DFT results

According to r2SCAN meta-GGA, V2PdPt5 (Pbam, No. 55) has a V 3d partial density of states at the Fermi level per eV per V atom of 1.51, a Pd 4d partial density of states at the Fermi level per eV per Pd atom of 0.61 and a Pt 5d partial density of states at the Fermi level per eV per Pt atom of 0.67.